DFT results

4H-silicon carbide, nearest-neighbor C_{Si}–Mg_{Si} pair, 4H polytype, charge 0, spin 1, on the hexagonal site of Si and the quasi-cubic site of Si, about C1 symmetry, nucleus: Si with 4 C at 1.86 to 1.89 Å, 1.86 Å from the atom with the most spin
functional: PBEsol on HSE06 geometries
remark: the ground state is unsure
net unpaired spin inside the atomic Voronoi polyhedron: 0.012 electrons

rutile SnO2 (P42/mnm), In on Sn's site next to In on Sn's site, charge +1, spin 3/2, about C1 symmetry, nucleus: In with 6 O at 2.07 to 2.30 Å, part of the defect, 2.29 Å from the atom with the most spin
functional: PBEsol on HSE06 geometries
remark: a lower, rearranged state exists; a state with opposed spins is lower; the ground state is unsure; not a gapped ground state in this method; the isotropic part lacks core polarization
¹¹⁵In isotropic hyperfine constant: -42.6 MHz
axial hyperfine parameter b for indium-115 (with A∥ = a + 2b): -0.44 MHz

wurtzite GaN (P63mc), Mn on Ga's site next to Sc on Ga's site, charge -1, spin 5/2, about Cs symmetry, nucleus: N with 3 Ga at 1.90 to 1.91 Å and 1 Mn at 2.07 Å, 2.07 Å from the atom with the most spin
functional: hybrid DFT (HSE06)
a_iso(¹⁴N): 1.25 MHz
¹⁴N dipolar HFCC A_dip (A∥ = A_iso + 2A_dip): 0.31 MHz
quadrupolar coupling constant CQ for nitrogen-14: -1.52 MHz
asymmetry parameter η: 0.01
net unpaired spin inside the atomic Voronoi polyhedron: 0.063 electrons
s-projected spin magnetization within the atom's PAW sphere: 0.002 electrons

Ru(acac)2(CO)2 adsorbed on Ru(10-15) precovered with 5.9 O per nm², 1.69 nm² cell, acac: acetylacetonate
functional: rev-vdW-DF2
remark: the layer rearranges into a higher form than its reference, and a lower one may exist; the search may have missed a lower arrangement of the layer
adsorbate net charge from Bader charge analysis: -0.72 e
Δφ on adsorption: -1.45 eV
highest harmonic vibrational frequency of the adsorbate: 3106 cm^-1

the gas-phase insertion Pt(CH3)3Cp + SiF2 → Pt(SiF2CH3)(CH3)2Cp
functional: transition-state theory with Eckart tunneling on ωB97M-V//ωB97X-D3(BJ)
remark: this method missed its lab check on rates; spin-contaminated; may be far slower at low pressure
log10 of the bimolecular rate constant in cm³/(molecule·s) at 100 °C (high-pressure limit): -29.7
log10 of the bimolecular rate constant in cm³/(molecule·s) at 200 °C (high-pressure limit): -26.5
log10 of the bimolecular rate constant in cm³/(molecule·s) at 300 °C (high-pressure limit): -24.5
log10 of the bimolecular rate constant in cm³/(molecule·s) at 400 °C (high-pressure limit): -23.0

amorphous In-Ga-Zn oxide (In:Ga:Zn = 2:3:1), O atom (bonded to 1 In, 2 Ga and 1 Zn; 2.72 Å from the defect) at an O vacancy (charge 0; the missing O was bonded to 3 In; nearest metals In at 1.8 Å, In at 2.0 Å, In at 2.5 Å, Zn at 3.4 Å and Ga at 3.5 Å)
functional: DFT (r2SCAN)
remark: not checked against measurements; a learned potential made the glass; with the core hole its sign may differ
O 1s BE shift (initial state only) vs. mean O BE of the defect-free film: 0.48 eV
initial-state O 1s core-level binding energy shift relative to the same atom in the defect-free structure: 0.18 eV

hexagonal VN (vanadium mononitride) (P6̄m2), Mnᵢ
functional: PBEsol on r2SCAN geometries
remark: not checked against measurements
E_sol(Mn) vs. bulk Mn: 7.79 eV

cubic BN (F-43m) with C on 1.56% of the N sites (1.3×10²¹ cm⁻³), periodic array of neutral dopants, at the undoped r2SCAN lattice, site symmetry 3m, no spin-orbit coupling
functional: DFT (r2SCAN)
remark: not checked against measurements; another form is close in energy, and other methods may prefer it
shift on doping of the fourth-lowest level into which the valence band edge splits (minority spin): 0.909 eV
spectral weight of the fourth-lowest level into which the valence band edge splits (minority spin): 12 %

bare hexagonal La2O3(0001), band of the antisymmetric Si-C stretch of CH3 bonded to Si (mixed with the rock of CH3 bonded to Si; 2 modes per cell) at the reacting site after the step SiMe3(NMe2) → SiMe3* + NMe2*, 1.2 nm² cell
functional: r2SCAN+rVV10
remark: not checked against measurements; the product may have lower forms
surface-normal component of the infrared intensity per cell: 0.1 km/mol

(2×1)-reconstructed Si(100) surface with each dimer atom capped by a single H, band of the skeletal bend at Si bonded to C, two O and Si (mixed with the Si-Si stretch of Si bonded to C, two O and Si; the highest in wavenumber of 3 such; one mode per cell) at the reacting site after the step Si-H* + SiPh(OMe)3 → Si-SiPh(OMe)2* + MeOH, simulation cell of 1.2 nm²
functional: rev-vdW-DF2
remark: the product may have lower forms
vibrational frequency in the harmonic approximation: 527 cm^-1

orthorhombic Si₂N₂O (disilicon dinitride oxide) (Cmc2₁), Co_{Si}, spin magnetic moments of 5 and 4 μB in charge states 0 and -1, respectively
functional: DD-r2SCAN
(0/−) acceptor level above the valence band: 1.81 eV
(0/−) acceptor level below the conduction band: 6.24 eV

amorphous indium gallium zinc oxide with an atomic ratio of In:Ga:Zn = 3:1:2, O atom (neighbours Ga at 2.00 Å (which has 4 O), Ga at 2.07 Å (5 O), Zn at 2.14 Å (4 O), In at 2.16 Å (5 O); 2.42 Å from the defect) at an O vacancy holding one H (charge +1; as H on metal; the missing O was bonded to 3 In and 1 Ga; nearest metals Ga at 1.9 Å, In at 2.2 Å, In at 2.3 Å, In at 2.7 Å and Zn at 3.0 Å)
functional: r2SCAN ΔSCF
remark: not checked against measurements; a learned potential made the glass; without the cell's charged background, about 0.2 eV higher per unit of positive charge
O 1s core-level shift (CLS) from the mean O binding energy in the pristine film: 0.17 eV

Sc-doped SrTiO₃ perovskite with 1 Sc on Ti sites and 1 interstitial hydrogen per 8 f.u., most favorable arrangement found, cell and ions relaxed, space group P1, referred to pseudo-cubic axes a ≤ b ≤ c
functional: r2SCAN+rVV10
remark: this method missed its lab check; the cell is polar, so this may be a frozen ferroelectric's response; omits the quantum motion that keeps real SrTiO3 non-polar
soft-mode dielectric strength normalised to the sum over all polar phonons (E ∥ a): 0.25

amorphous In-Ga-O with In:Ga = 1:5, Ga atom (with a share of the trapped electrons; neighbours O at 1.90, 1.91 and 1.92 Å; H at 2.17 Å; nearest metal Ga at 2.38 Å; 1.44 Å from the defect) at an O vacancy holding one H (charge -1; as H on metal; the missing O was bonded to 1 In and 2 Ga; nearest metals Ga at 1.4 Å, Ga at 1.6 Å, In at 2.4 Å, Ga at 2.8 Å and Ga at 3.4 Å)
functional: HSE06 ΔSCF on r2SCAN geometries
remark: not checked against measurements; a learned potential made the glass; metals trap two of the electrons, and in HSE06 such forms are almost never as stable as charge +1; without the cell's charged background, about 0.2 eV higher per unit of positive charge
Ga 2p core-level shift (CLS) from the mean Ga binding energy in the pristine film: -0.62 eV

product complex of the gas-phase ligand exchange Co(tmeda)Cl2 + Zn(C2H5)2 → Co(tmeda)(C2H5)Cl + Zn(C2H5)Cl, quartet; tmeda: tetramethylethylenediamine
functional: ωB97X-D3(BJ)
ΔS with respect to the free reactants at 298 K and 1 bar: -189.0 J/(mol K)
internuclear distance R(Cl–Zn) of the additional bond between the two reactant fragments: 2.44 angstrom
Cl-Zn Mayer bond order (extra bond between the reactants): 0.41
Hirshfeld charge of the first reactant fragment: 0.08 e
net spin population on the first reactant fragment: 2.84

Si₀.₅Ge₀.₅(100) with Si-bonded OH and Ge-bonded H on each dimer, placed on alternate sides of the row, recoil ejection of Si(OH) from the surface, collective outward surface-normal kick of Si(OH), 2 Si-Si and 1 Si-Ge substrate bonds, Si 2.18 Å below the highest atom, 1.22 nm² cell, 0 K
functional: DFT (r2SCAN)
remark: Bader's method divides the host's own bonds unreliably
net atomic charge from Bader analysis of the Si atom about to be kicked: 0.92 e
mean Bader charge on the bonded Ge neighbors before the kick: 0.08 e
mean Bader charge on the bonded Si neighbors before the kick: 0.20 e

amorphous In-Zn-O with In:Zn = 5:1, O atom (bonded to 4 In; 2.98 Å from the defect) at an O vacancy holding one H (charge +1; as H on metal; the missing O was bonded to 3 In; nearest metals In at 2.1 Å, In at 2.3 Å, In at 2.4 Å, Zn at 3.1 Å and In at 3.8 Å)
functional: DFT (r2SCAN)
remark: such values missed their lab check; a learned potential made the glass
¹⁷O quadrupolar coupling constant C_Q: -2.46 MHz
electric field gradient asymmetry parameter: 0.61

SiC (polytype 3C, space group F-43m, dopant V, C-site dopant occupancy 3.12%, concentration 1.5×10²¹ cm⁻³), without spin-orbit coupling, r2SCAN cell size and shape kept as before doping, periodically spaced neutral dopants, local point group 3m
functional: TASK on r2SCAN geometries
remark: not checked against measurements; the valence band edge is ill-defined
calculated mean energy of the lowest majority-channel dopant-induced gap band relative to the valence-band maximum: 0.29 eV
calculated bottom of the lowest-lying majority-spin impurity band within the bandgap, relative to the VBM: 0.10 eV
calculated lowest majority-spin in-gap IB top above the VBM: 0.45 eV
electron occupancy of the lowest spin-up (majority) impurity band in the gap: 100 %
V character of the lowest majority spin in-gap impurity band: 47 %
V-neighbor share of the lowest majority-spin in-gap impurity band: 17 %

reduced-density amorphous SiO₂, one NO molecule, at rest in the lowest-energy site of one cell, centered 3.17 Å from the nearest atom of the pristine glass, shortest contact N–O 2.97 Å
functional: r2SCAN+rVV10
remark: the glass is a bond-switching model; the search can miss sites where the gas takes an electron or reacts
net Bader charge on the molecule: 0.00 e
proportion of the isolated molecule's spin that remains localised on it: 0.99
bond length r of the molecule: 1.164 angstrom
largest single-atom displacement of the glass network: 0.03 angstrom
strain energy of the glass network: 0.00 eV

a-InGaZnO₄ obtained at a quenching rate of 3 K ps⁻¹, O atom (bonded to 2 Ga and 1 Zn at 1.86 to 1.96 Å), no defects, quench #6
functional: DFT (r2SCAN)
remark: such values missed their lab check; a learned potential made the glass
¹⁷O quadrupolar coupling constant C_Q: 5.76 MHz
electric field gradient asymmetry parameter: 0.54

baddeleyite-type hafnia, nearest-neighbor Ca_{Hf}–Cuᵢ pair, ground-state structure at each charge state q
functional: DFT (r2SCAN)
remark: the supercell may bias an open shell's anisotropy; not checked against measurements
rate of change of formation energy with (001) in-plane biaxial tensile strain at charge 0: -226 meV/%
slope of defect formation energy vs. axial tensile strain, uniaxial stress in the [100] direction, q = 0: -134 meV/%

zinc-blende GaP (F-43m), Cu on Ga's site, charge -1, spin 1/2, about C1 symmetry, nucleus: Ga with 4 P at 2.34 to 2.37 Å, 3.87 Å from the atom with the most spin
functional: PBEsol on HSE06 geometries
remark: the isotropic part lacks core polarization
Fermi contact term for ⁶⁹Ga: -20.3 MHz
b(⁶⁹Ga) (axial hf term, A∥ = a + 2b): -0.60 MHz

cubic GaAs (gallium(III) arsenide) (F4̄3m), As vacancy at the undissociated screw dislocation, Burgers vector 1/2⟨110⟩, line along ⟨110⟩, core structure: glide set, reconstructed with a double period, one defect per 16.0 Å of line
functional: dielectric-dependent r2SCAN hybrid on r2SCAN geometries
remark: the same calculation in r2SCAN missed its lab check in Si
dislocation binding energy with the Fermi level at the middle of the band gap, positive if attractive, defect charge +1 in the bulk and -1 at the dislocation core: 2.18 eV

the reaction Ti(N(CH3)2)4(g) + 6 SiH2I2(g) → TiSi2(s) + 4 SiHI3(g) + 4 CH3NCH2(g) + 6 H2(g)
functional: rev-vdW-DF2
remark: this method missed its lab check, putting depositions too far uphill
reaction energy without zero-point or thermal corrections: 4.49 eV
Gibbs free energy change at 200 °C for gaseous reactants and products each at 1 bar: -0.37 eV
Gibbs free energy change at 300 °C for gaseous reactants and products each at 1 bar: -1.21 eV
Gibbs free energy change at 400 °C for gaseous reactants and products each at 1 bar: -2.07 eV

orthorhombic MgZnO₂ (Pmc2₁), Coᵢ, atomically ordered alloy
functional: hybrid DFT (HSE06)
remark: a lower state may be missing; this method missed its lab check on levels
full width at half maximum of the emission band at 300 K for hole capture at charge +1: 0.76 eV

C on Si's site near the interface of SiO2 on 4H-SiC(1-100), 0.3 Å into the 4H-SiC from interface 2, at a site bonded to 3 C + 1 O, Fermi level at the VBM of 4H-SiC, against graphite and Si
functional: HISS
remark: one site in one model; not checked against measurements
formation energy for a defect charge of +1: 5.05 eV
formation energy for a defect charge of 0: 5.62 eV
formation energy for a defect charge of -1: 9.54 eV
formation energy for a defect charge of -2: 13.55 eV

tetragonal (P42/nmc) Hf0.5Zr0.5O2 with Al on 6.25% of the cation sites and Cl on 3.12% of the anion sites, stress-free, one quasi-random Hf15Zr15Al2O62Cl2 cell
functional: DFT (LDA)
remark: not checked against measurements
shortest lattice parameter of the pseudocubic cell: 5.039 angstrom
intermediate pseudocubic lattice constant: 5.046 angstrom
length of the longest pseudocubic cell edge: 5.158 angstrom

amorphous Ga-Zn-O with Ga:Zn = 1:5, O atom (bonded to 4 Zn; 3.00 Å from the defect) at interstitial H (charge -1; as H on metal; nearest metals Zn at 1.7 Å, Zn at 1.8 Å, Zn at 2.8 Å, Zn at 3.3 Å and Zn at 3.4 Å)
functional: DFT (r2SCAN)
remark: not checked against measurements; a learned potential made the glass; usually not the lowest form at this charge; without the cell's charged background, about 0.2 eV higher per unit of positive charge; with the core hole its sign may differ
O 1s BE shift (initial state only) vs. mean O BE of the defect-free film: 0.07 eV
initial-state O 1s core-level binding energy shift relative to the same atom in the defect-free structure: -0.17 eV

beta-gallium(III) oxide (C2/m), nearest-neighbor Be_{Ga}–Zr_{Ga} pair, charge +1, spin 1/2, on the Ga site with 4 O at a mean 1.84 Å and the Ga site with 6 O at a mean 2.00 Å, about C1 symmetry, nucleus: Be with 4 O at 1.60 to 1.87 Å, part of the defect, 1.87 Å from the atom with the most spin
functional: hybrid DFT (HSE06)
isotropic hyperfine coupling constant for ⁹Be: 2.75 MHz
axial hyperfine constant (A∥ − a_iso)/2 of the ⁹Be nucleus: -1.19 MHz
beryllium-9 nuclear quadrupole coupling constant (NQCC): 1.00 MHz
asymmetry parameter η: 0.42
net unpaired spin inside the atomic Voronoi polyhedron: -0.006 electrons
s-projected spin magnetization within the atom's PAW sphere: -0.002 electrons

bare MgO(100), Xe atom (no bond to the surface) of reacted XeF2 (split into Xe (with no bond to the surface) and 2 × F (on Mg)), coverage 0.71 per nm²
functional: r2SCAN ΔSCF on r2SCAN+rVV10 geometries
remark: not checked against measurements; other products may be lower
Xe 3d5/2 binding energy shift relative to Xe bonded to 2 F in gas-phase XeF₂: -4.45 eV
initial-state contribution to the Xe 3d5/2 core-level shift relative to Xe bonded to 2 F in gas-phase XeF₂: -3.62 eV
final-state term of ΔBE(Xe 3d5/2) vs. gas-phase XeF₂ (reference Xe bonded to 2 F): -0.83 eV

cubic ZnTe (zinc telluride) (F4̄3m), Sb_{Zn}, spin magnetic moments of 1 and 0 μB in charge states +2 and +1, respectively
functional: DFT (r2SCAN)
remark: one charge would lose its carrier to a band; such values missed their lab check
structural relaxation energy of the q = +2 state from the atomic positions of the q = +1 state: 0.15 eV
Huang–Rhys factor in charge state +2, starting from the geometry of charge state +1: 9.4
effective harmonic phonon energy of the q = +2 potential energy curve in the +2/+1 configuration coordinate diagram: 14 meV
structural relaxation energy of the q = +1 state from the atomic positions of the q = +2 state: 0.17 eV
Huang–Rhys factor in charge state +1, starting from the geometry of charge state +2: 10
effective harmonic phonon energy of the q = +1 potential energy curve in the +2/+1 configuration coordinate diagram: 15 meV

Ni segregated at the Σ9 (114)[11̄0] symmetric tilt grain boundary in fcc Cu, 1 solute atom per 1.08 nm²
functional: RPBE
remark: only its sign in r2SCAN was checked against measurements
Rice-Wang embrittlement energy per solute atom, signed negative for embrittlers and positive for cohesion enhancers, solute at its lowest-energy site on either fracture surface: 0.06 eV